compound; symmetry; system; functional; result; experiment
AlPt6Fe5; Cmmm; neutral V_Fe center, Fe-rich regime; r2SCAN; formation energy 0.87 eV; -
InF3; C2/m; -; r2SCAN; formation energy -2.71 eV per atom; InF3 (R-3c): formation enthalpy -3.0831 eV/atom (298 K)
Al3La9N2(001) surface; P4/mmm; -; r2SCAN; adsorption energy of whole H2 in r2SCAN -0.18 eV; -
W7Rh16TeO48; Fmmm; -; HSE06; calculated band gap 1.26 eV; -
AgNa4Cl5; Immm; -; r2SCAN; electronic permittivity by r2SCAN 2.77; -
sulvanite-type TaCu3Se4; P-43m; neutral V_Ta center; r2SCAN; change of the net moment by a vacancy 1 μB; -
In2TeS2; R3m; -; r2SCAN+rVV10; "density 5.14 g/cm³; energy above competing phases 65 meV/atom; cohesive energy 3.36 eV/atom"; -
Ga2Sr3O6; P21; -; an optimally tuned hybrid (PBE-based, with a spin-orbit correction); calculated excess of the least direct gap over the band gap, by the optimally tuned hybrid 0.04 eV; -